Simulation summary

At the r²SCAN level, the C49 hafnium disilicide(100) surface (Cmcm) (slab thickness = 3.7 Å) (remark: doubtful: it includes the strain energy of another functional's geometry) shows a surface energy per unit area of 2.04 J m-2.